Computed values

Calculations on Ge1 Ni2 Pt2 Si3 in I4mm with PBEsol yield a V/N of 13.3 Å³ per atom.
Calculations on Mo1 O12 Te3 in P4/mmm with PBEsol yield a V/N of 13.6 Å³ per atom.
Calculations on ScTlSe2 in R-3m with PBEsol yield a V/N of 25.0 Å³ per atom.
Calculations on C2 Nb1 Ta1 in P-6m2 with PBEsol yield a V/N of 11.3 Å³ per atom.